Calculated properties

single Zr adatom at a densely packed step edge of Ag(100); transition-state theory on r2SCAN+rVV10 (remark: this method missed its lab check on barriers; the adatom is metastable, as it's lower once it enters or rearranges the surface; functionals disagree on its spin); per-path rate constant for adatom hopping on the terrace at 25 °C 720 s⁻¹; per-path rate constant for adatom hopping on the terrace at 100 °C 61000 s⁻¹; per-path rate constant for adatom hopping on the terrace at 250 °C 9.6e+06 s⁻¹; per-path rate constant for adatom hopping on the terrace at 400 °C 1.6e+08 s⁻¹
amorphous In-Ga mixed oxide with a molar In-to-Ga ratio of 3:1, In atom (bonded to 5 O; to 6 O without the defect; 2.45 Å from the defect) at an O vacancy holding two H (charge +2; as one H on metal and a hydroxyl; the missing O was bonded to 3 In and 1 Ga; nearest metals In at 2.1 Å, Ga at 2.2 Å, In at 2.2 Å, In at 2.5 Å and In at 3.4 Å); HSE06 on r2SCAN geometries (remark: such values missed their lab check, which had only other elements; a learned potential made the glass); C_Q (e²qQ/h) of ¹¹⁵In -256 MHz
bare non-crystalline HfO₂, recoil ejection of O from the surface, kick along the outward normal to the O atom, which has 4 O-Hf bonds to the surface and lies 2.20 Å below the highest atom, 1.19 nm² cell at 0 K, one trajectory after a recoil of 11.48 eV; r2SCAN molecular dynamics (remark: a learned potential made the glass); backward pull on the O atom 4.64 fs into the trajectory 2.57 eV/Å; backward pull on the O atom 9.56 fs into the trajectory 4.19 eV/Å; backward pull on the O atom 14.14 fs into the trajectory 5.06 eV/Å; backward pull on the O atom 20.7 fs into the trajectory 3.90 eV/Å; backward pull on the O atom 28.84 fs into the trajectory 2.00 eV/Å; backward pull on the O atom 36.77 fs into the trajectory 1.62 eV/Å
amorphous Ga-Zn oxide (Ga:Zn = 5:1), O atom (bonded to 3 Ga; 2.76 Å from the defect) (the lower in coupling of 2 such) at an O vacancy holding one H (charge -1; as H on metal; the missing O was bonded to 3 Ga; nearest metals Ga at 1.6 Å, Ga at 2.1 Å, Ga at 2.2 Å, Zn at 3.2 Å and Ga at 3.6 Å); HSE06 on r2SCAN geometries (remark: such values missed their lab check; a learned potential made the glass; metals trap two of the electrons); ¹⁷O quadrupole coupling constant (C_Q) 6.05 MHz